Computed values

an O vacancy near the interface of amorphous HfO2 on amorphous Al2O3, 0.9 Å into the amorphous Al2O3 from interface 1, total charge 0, reaction: the O vacancy + H2 → 2 H on its cations
functional: r²SCAN
remark: one path at one site in one model; not checked against measurements
relative energy of the initial state (zero: separated neutral site and H2 gas molecule): 0.69 eV
relative energy of the transition state (zero: separated neutral site and H2 gas molecule): 0.84 eV

gas-phase reaction ZrCl3(NEt2) → ZrCl3 + NEt2
functional: a collision-limit estimate on CCSD(T)//PBE0-D3(BJ)
remark: not checked against measurements
upper-bound log10 k(p→∞) at 200 °C, with k in s⁻¹: -23.3
upper-bound log10 k(p→∞) at 300 °C, with k in s⁻¹: -15.9
upper-bound log10 k(p→∞) at 400 °C, with k in s⁻¹: -10.7

homogeneous gas reaction SiH4 + GeH2 → GeH3SiH3 (bond insertion)
functional: PBE0-D3(BJ)//ωB97X-D3(BJ)
enthalpy change of the reaction at 298 K: -189.4 kJ/mol

Ge, substitutional copper atom, defect charge -3, concentration 1e20 cm⁻³, carrier-phonon scattering not included
functional: PBEsol (partly with r2SCAN force constants) + T-matrix and Boltzmann transport
remark: the same calculation in r2SCAN missed its lab check on dopants that give free carriers; from a small supercell, whose images affect the defect strongly; the host's gap nearly or wholly closes in this functional; sensitive to a small gap between the defect's levels
phonon thermal conductivity at 300 K with the defect's mass mismatch but unchanged force constants: 49.7 W/(m·K)
κ_lat at 300 K with the defect modeled as a pure force-constant perturbation: 31.4 W/(m·K)

clean Ru(0001), reaction Hf(NEtMe)4 → C12H31HfN4* + H* (by C-H scission; Hf(NEtMe)4 = tetrakis(ethylmethylamido)hafnium) at a full inhibitor layer of acetic acid (bound by AcOH → C2H3O2* + ½ H2; 7.6 per nm²), 1.57 nm² supercell, gas pressure 10 Pa
functional: transition-state theory on rev-vdW-DF2//r2SCAN+rVV10
remark: not checked against measurements; from a constrained structure, not a true saddle; the final products' energy is unknown; the inhibitors move aside, over an unknown barrier; with estimated vibrations
log10 of the net rate per site in s⁻¹ at 150 °C, ignoring competing reactions: -45.0
log10 of the net rate per site in s⁻¹ at 250 °C, ignoring competing reactions: -37.7
log10 of the net rate per site in s⁻¹ at 350 °C, ignoring competing reactions: -32.7

fluorinated β-Ga2O3(010), with 11.6 F per nm², reaction Ga* + 3 F* + 2 CH3SH(g) → Ga vacancy + GaF(SCH3)2(g) + 2 HF(g) at a top Ga atom (originally bonded to 3 F and 2 O), 1.37 nm² cell
functional: r2SCAN+rVV10
remark: this method missed its lab check on which materials etch; the surface is metastable, as it has a lower form
overall energy of reaction per atom etched: 4.54 eV

ferroelectric LiTaO3 (R3c), Sb on Li's site
functional: r²SCAN
antimony Bader net charge at a total defect charge of +4: 3.08 e
antimony Bader net charge at a total defect charge of +2: 2.06 e

ZnO, zinc-site osmium, charge +2, atom: Zn with 3 O at 1.90 Å, 5.3 Å from the defect
functional: HSE06 ΔSCF on r2SCAN geometries
remark: such values missed their lab check, which had only other elements
Zn 2p core-level shift (CLS) referenced to the ideal bulk crystal: 1.47 eV

bare α-Al2O3(0001), surface Al atom (bonded to 3 O, and to F of the adsorbate; 0.5 Å above the adsorbate-free surface's top heavy atom; one of 2 alike) beside reacted SiF2 (split into Si (on O) and 2 × F (on Al)), coverage 0.73 per nm²
functional: r2SCAN ΔSCF on r2SCAN+rVV10 geometries
remark: its lab check passed, but had no case like this; other products may be lower
Al 2p3/2 BE shift from the substrate signal: -0.41 eV
initial-state contribution to the Al 2p3/2 core-level shift relative to the substrate peak: -1.04 eV
Al 2p3/2 core-level shift from the substrate line (final-state part only): 0.63 eV

one Ni atom on suspended single-layer 1H-MoSe2 containing one Mo vacancy
functional: RPBE on r2SCAN+rVV10 geometries
remark: not checked against measurements; leaving the opening costs more
out-of-plane migration barrier through the layer from the landing site: 0.16 eV

dissociation of adsorbed (CH3)3CNH into adsorbed (CH3)3CN and H on Mo/Si-terminated tetragonal MoSi2(110)
functional: harmonic transition-state theory on rev-vdW-DF2
remark: this method missed its lab check on barriers
base-10 logarithm of the forward reaction rate constant in s⁻¹ at 200 °C: 8.0
base-10 logarithm of the forward reaction rate constant in s⁻¹ at 300 °C: 8.9
base-10 logarithm of the forward reaction rate constant in s⁻¹ at 400 °C: 9.6
300 °C reverse rate constant per site at unit coverages, log10(k/s⁻¹): 0.9

F on O's site in amorphous In-Ga-Zn oxide (In:Ga:Zn = 4:1:1), at an O site originally bonded to In at 2.07 Å, In at 2.10 Å, In at 2.23 Å, Fermi level at the conduction band minimum, against ½F2 and ½O2
functional: HSE06
remark: a learned potential made the glass; not checked against measurements; one site in one model
formation energy of the defect in the +1 charge state: -1.75 eV

Σ3 (22-1)/(001)[1-10] asymmetric tilt grain boundary in rock-salt TaC
functional: r²SCAN
minimum C–C separation: 1.53 angstrom
d_min(C-Ta): 2.08 angstrom
minimum Ta–Ta separation: 2.61 angstrom

dissociative attachment of a free electron to an isolated HCl molecule producing Cl and H⁻
functional: r2SCAN-D4//ωB97X-D3(BJ)
remark: not checked against measurements
thermochemical onset at 0 K: 3.67 eV

uncovered (0001) surface of beta-phase Si3N4, etch step CHF3(g) → CHF (on 1 N) + 2 F (each on 1 Si), with the surface's Si-N parted (CHF3 breaking its C-F bond), simulation cell of 1.50 nm²
functional: transition-state theory on r2SCAN+rVV10
remark: not checked against measurements; the surface is metastable, as it has a lower form
log10 of the first-order rate constant (s⁻¹) for crossing the barrier from the path's starting structure at 25 °C: 10.4
log10 of the first-order rate constant (s⁻¹) for crossing the barrier from the path's starting structure at 250 °C: 11.5
log10 of the first-order rate constant (s⁻¹) for crossing the barrier from the path's starting structure at 600 °C: 12.0

hydroxylated (-111)-oriented monoclinic HfO2 surface with 2.3 × 10¹⁴ terminal and 2.3 × 10¹⁴ bridging OH per cm², band of the O-H stretch of OH bonded to Hf (one mode per cell) at the reacting site before the step O-H* + SiMe3(NMe2) → O-SiMe3* + HNMe2, in-plane cell area of 1.3 nm²
functional: PBEsol
remark: such values missed their lab check in r2SCAN+rVV10
harm. freq.: 3704 cm⁻¹